| Formula | Space group | Case | Method | Remark | Result |
|---|---|---|---|---|---|
| the gas-phase dissociative electron attachment e⁻ + SiCl3(iPr-amd) → SiCl2(iPr-amd)⁻ (rearranged) + Cl | - | iPr-amd: N,N'-diisopropylacetamidinato | ωB97M-V//ωB97X-D3(BJ) | not checked against measurements | thermochemical onset at 0 K 2.41 eV |
| HfF4(-111) | - | reaction Hf(acac)* + F* + Sn(acac)2(g) → Hf(acac)2* + SnF(acac)(g) at a top Hf atom (originally bonded to 6 F), 1.78 nm² cell | RPBE//r2SCAN+rVV10 | not checked against measurements | reaction energy ΔE for taking up the ligand -0.05 eV |
| gas-phase dissociation MgCp(OtBu) → MgCp + OtBu | - | - | r2SCAN-D4//ωB97X-D3(BJ) | not checked against measurements | bond strength (BDE, 0 K) 3.92 eV |
| I* on Si-terminated IrSi(011) (b < a < c) pre-covered with 19.1 Ir nm⁻² | - | cell cross-section 1.57 nm^2 | rev-vdW-DF2 | this method missed its lab check on clean surfaces; the surface itself rearranges | adsorption energy ΔE_ads (exothermic negative) -3.11 eV; change in E_ads with respect to the pristine surface (positive = less strongly bound) -0.55 eV |
| TaN | P-62m | Br migration by the interstitial mechanism, at rest Br takes a site of N and pushes that atom out | r2SCAN+rVV10 on rescaled r2SCAN geometries | not checked against measurements; the small cell strains the interstitial, raising its energy; the small cell strains the saddle, raising its energy; a lower path may have been missed | classical migration barrier in the [001] direction (no zero-point correction) 3.76 eV; diffusion barrier along [001] with r2SCAN zero-point correction 3.75 eV |
| amorphous Ga-Zn oxide (Ga:Zn = 5:1) | - | O atom (bonded to 3 Ga; 3.39 Å from the defect) at an O vacancy holding one H (charge -1; as H on metal; the missing O was bonded to 3 Ga; nearest metals Ga at 1.8 Å, Ga at 1.8 Å, Ga at 2.5 Å, Ga at 3.4 Å and Ga at 3.7 Å) | HSE06 on r2SCAN geometries | such values missed their lab check; a learned potential made the glass; metals trap two of the electrons | NQCC C_Q for ¹⁷O 4.81 MHz |
| Pb2ZrTiO6 | R3m | Ag on Ti's site | DFT-r2SCAN | - | shortest Ag–O separation, defect charge 0 2.01 angstrom; distance of the Ag atom from the lattice site, charge 0 0.12 angstrom; shortest Ag–O separation, defect charge -2 2.12 angstrom; distance of the Ag atom from the lattice site, charge -2 0.04 angstrom; shortest Ag–O separation, defect charge -3 2.08 angstrom; distance of the Ag atom from the lattice site, charge -3 0.77 angstrom |
| Cs single atom + V_Te(top) in free-standing 1H-MoTe2 monolayer | - | landing site for approach from below | r2SCAN+rVV10 | - | Cs Bader charge 0.84 e; Hirshfeld-partitioned spin magnetization on Cs 0.01 μB; N↑ − N↓ 1 μB; nearest-neighbour Cs–Te distance 3.79 angstrom |
| gaseous Ga(CH3CH2O)F2 | - | - | ωB97X-D3(BJ) | - | magnitude of the dipole moment 2.64 D |
| reaction [Sn(NH3)(H2O)4]²⁺ ⇌ [Sn(NH3)(OH)(H2O)2]⁺ + H2O + H⁺ in aqueous solution | - | - | r2SCAN-D4/SMD//B3LYP-D4 with 12 explicit outer waters | the same calculation in ωB97M-V/SMD missed its lab check; the method's mean absolute error on like measurements is 2.6 log units | acidity constant pK_a at 25 °C -0.4 |
| reaction SiF* + H* → HF* + Si* on Si-terminated ZrSi2(021) (axes c < a < b) | - | - | rev-vdW-DF2 | not checked against measurements | reaction energy with each species adsorbed separately 1.63 eV |
| diffusion of the pair of substitutional Cl and a vacancy on Cu sites along the Σ5 (310)[001] symmetric tilt grain boundary in θ-CuAl2 | - | - | DFT-r2SCAN | not checked against measurements; a path might leave an antisite behind; a lower path may exist | barrier height for diffusive migration along [1-30] 2.58 eV |
| TiN(111) with a complete NH monolayer at the would-be N positions | - | surface N atom (bonded to 2 H and 3 Ti; donating 2 H bonds to N; 0.2 Å above the adsorbate-free surface's top heavy atom) beside adsorbed atomic H, adsorbed at a surface density of 1.08 × 10¹⁴ per cm² | r2SCAN ΔSCF on r2SCAN+rVV10 geometries | its lab check passed, but had no case like this; an idealized termination; the hole is probably overscreened in this small cell | N 1s BE (vs. E_F, one-point calibration to experiment) 398.40 eV; ΔE_B(N 1s) relative to the substrate line 1.18 eV; final-state term of ΔE_B(N 1s) relative to the substrate peak 1.24 eV |
| amorphous ZrF4 | - | reaction Zr* + 4 F* + 3 HI(g) → Zr vacancy + ZrFI3(g) + 3 HF(g) at a top Zr atom (originally bonded to 6 F), 1.39 nm² cell | RPBE//r2SCAN+rVV10 | r2SCAN+rVV10 missed its lab check on which materials etch; one site of one small amorphous model | ΔE_rxn per atom removed (overall reaction) 2.40 eV |
| As dangling-bond site (back-bonded to one As, one Ga and one In) with the As replaced by Se, near the Al2O3/As-terminated In0.5Ga0.5As(001) interface | - | 1.3 Å deep in In0.5Ga0.5As, measured from interface 2, its As-terminated (001) bottom face adjoining Al2O3 | DFT-r2SCAN | one site in one model; one charge is only metastable; the same calculation in HSE06 missed its lab check | ε(0/-1) − E_VBM, In0.5Ga0.5As 0.60 eV; ε(0/-2) − E_VBM, In0.5Ga0.5As 0.55 eV; ε(-1/-2) − E_VBM, In0.5Ga0.5As 0.49 eV |
| GaN(10-10) surface carrying 12.2 adsorbed hydrogen atoms per nm², with no adsorbates beforehand | - | reaction 1/2 H2(g) → H(surface), 0.99 nm^2 surface supercell | RPA@PBEsol//r2SCAN+rVV10 | not checked against measurements | mean reaction energy between zero coverage and this coverage -0.86 eV |
| monoclinic-phase HfO2(010) between two W(110) electrodes | - | W atom (bonded to 1 O at 2.17 Å and 10 W at 2.71 to 3.22 Å; bonded to the added O; 2.2 Å into the electrode from the electrode's outer plane) at interstitial O (2.5 Å into the electrode from the electrode's outer plane) in a stack | DFT-r2SCAN | one small model of the interface | ground-state atoms-in-molecules (AIM) charge on W 0.22 e |
| Pt(MeCp)Me3 adsorbed on bare rutile TiO2(110) | - | coverage 0.87 × 10¹⁴ cm⁻², molecular state | ωB97M-V//r2SCAN+rVV10 | not checked against measurements; depends on the slab's thickness | adsorbate binding energy E_b (more negative = stronger binding) -1.24 eV |
| unterminated amorphous InGaZnO4 | - | one impact of a neutral 5 eV H atom, θ_i = 0°, aimed at a spot 0.1 Å from the highest-lying In atom, trajectory line 1.69 Å from O lying at the top and 0.10 Å from In lying 1.2 Å below the top, T = 0 K, depth counted down from the host's highest atom, negative above it | r2SCAN molecular dynamics | one trajectory, not a mean; a learned potential made the glass | E_kin,slab(t = 12.4 fs) 0.24 eV; E_kin,slab(t = 14.5 fs) 0.22 eV; E_kin,slab(t = 16.6 fs) 0.19 eV; E_kin,slab(t = 57.9 fs) 0.11 eV |
| PtAl2 | Fm-3m | free-standing 0.63 nm thick (110) film, 3 atomic layers, 300 K, current along [001] | DFT-r2SCAN | not checked against measurements | width-normalized ballistic conductance 7.28 G₀/nm; ballistic conductance per unit cross-sectional area 0.902 ×10¹⁵ S/m²; ballistic conductance per unit area relative to bulk 0.979; fraction of bulk conductivity at the same constant scattering time 0.687 |
| diamond cubic Si | No. 227 | As_Si-As_Si complex, N↑ − N↓ equivalent to 1 μB at q = +1 and 0 μB at q = 0 | HISS + one-dimensional multiphonon theory with HSE06 coupling | it has rearranged away from the named sites; the pair isn't bound at some charges; one vibration describes it poorly; such values missed their lab check badly, and real capture can be far faster | hole capture cross-section σ_p at 300 K via direct multiphonon emission, defect charge q = 0 before capture 2.2e-16 cm² |
| amorphous 5:1:6 indium-gallium-zinc oxide | - | In atom (with a share of the trapped electrons; neighbours O at 2.06, 2.17, 2.35 and 2.48 Å; nearest metal In at 2.73 Å; 4.89 Å from the defect) at interstitial H (charge -1; as a hydroxyl; nearest metals Zn at 2.6 Å, In at 2.7 Å, Ga at 2.8 Å, Zn at 2.8 Å and In at 2.8 Å) | DFT-r2SCAN | such values missed their lab check, which had only other elements; a learned potential made the glass; it may ionize in a larger cell; metals trap two of the electrons, and in HSE06 such forms are almost never as stable as charge +1 | ¹¹⁵In NMR quadrupolar coupling parameter C_Q -383 MHz; quadrupolar asymmetry parameter η_Q 0.72 |
| polar orthorhombic (Pca21) Hf0.5Zr0.5O2 with S on 1.56% of the anion sites | - | stress-free, one quasi-random Hf16Zr16O63S cell, single domain, axis 1 the long one and 3 along the polarization as counted from fluorite | r2SCAN+rVV10 | not checked against measurements | piezoelectric tensor element e33 -1.58 C/m²; piezoelectric tensor element e31 -1.58 C/m²; piezoelectric tensor element e32 -1.67 C/m²; piezoelectric tensor element e15 -0.25 C/m²; piezoelectric tensor element e24 0.71 C/m² |
| unsupported 8-cation-layer (011) slab cleaved from ferroelectric o-HfO2 (Pca21) | - | bare slab, polar direction along c | r2SCAN+rVV10 | not checked against measurements; it may have no barrier to the lower form; only metastable | ECN of cation layer 1 from the P+ surface 5.3; ECN of cation layer 2 from the P+ surface 6.7; ECN of cation layer 3 from the P+ surface 6.3; ECN of cation layer 4 from the P+ surface 6.3; ECN of cation layer 5 from the P+ surface 6.6; ECN of cation layer 6 from the P+ surface 6.8 |
| α-Al2O3 | - | Zn_Al-C_Al complex, charge +3, spin 3/2, about C3 symmetry, nucleus: O with 3 Al at 1.86 to 1.94 Å, with the most spin, mean of 3 alike | DFT-HSE06 | a state with opposed spins is lower; the ground state is unsure | ¹⁷O HFC principal value A_ii (lowest in magnitude) 24.8 MHz; ¹⁷O HFC principal value A_ii (second largest in magnitude) 24.9 MHz; largest-magnitude principal value of the ¹⁷O hyperfine tensor -95.3 MHz; core-polarization contribution to the ¹⁷O isotropic hyperfine coupling constant 33.5 MHz |
| GaSb | No. 216 | under (001)[110] shear, all other stress components relaxed | DFT-PBEsol | not checked against measurements | shear strain (engineering) at peak stress 24.5 % |
| AuAl2 | Fm-3m | interstitial Ar, most stable site, Ar taken from Ar gas | RPBE on rescaled r2SCAN geometries | not checked against measurements | solution energy E_sol excluding zero-point energy 6.26 eV; solution energy including r2SCAN zero-point energy 6.30 eV |
| amorphous ternary oxide containing gallium and zinc in a mole ratio of 1 to 5 | - | Zn atom (bonded to 4 O; 3.96 Å from the defect) (the higher in coupling of 2 such) at an O vacancy (charge +2; the missing O was bonded to 1 Ga and 3 Zn; nearest metals Zn at 2.3 Å, Zn at 2.4 Å, Zn at 2.5 Å, Ga at 3.1 Å and Zn at 3.4 Å) | DFT-r2SCAN | such values missed their lab check; a learned potential made the glass; includes a lasting rearrangement of the glass | ⁶⁷Zn NMR quadrupolar coupling parameter C_Q 30.6 MHz; quadrupolar asymmetry parameter η_Q 0.25 |
| monoclinic ZrO2 | - | Ag_Zr defect, N↑ − N↓ equivalent to 1 μB at q = 0 and 0 μB at q = -1 | DD-r2SCAN | one charge is never the lowest (negative U); the same atoms are lower as another defect; such values missed their lab check | spectral width of the emission at T = 0 K (e⁻ capture, initial q = 0) 0.61 eV |
| ZB GaAs | - | H_i-As_Ga complex, charge -1, C3v symmetry, local vibrational mode: the 2nd highest of 2, a bend or wag of H across its bond to As, 2-fold degenerate | PBEsol at r2SCAN's lattice | - | harmonic vibrational frequency (64-site supercell, single k-point) 698 cm⁻¹ |
| MoSi2 | No. 139 | Sc in solid solution, element-rich limits at μ_i = μ_i(pure element) or where a vacancy formation energy reaches zero, other compounds neglected | optB86b-vdW on r2SCAN geometries | the same calculation in r2SCAN missed its lab check; may not be converged with the cell's size; this route is in doubt | equilibrium activation energy Q for diffusion via Mo vacancies in the Mo-rich limit, measured from its lowest-energy site 10.51 eV; equilibrium E_a for Mo-vacancy-assisted diffusion from the ground-state site, Si-rich 7.95 eV |
| single Sn atom adsorbed on Ni(111) | - | - | r2SCAN+rVV10 | this method missed its lab check on metal adatoms | adatom binding energy relative to the free atom (negative = bound) -4.461 eV |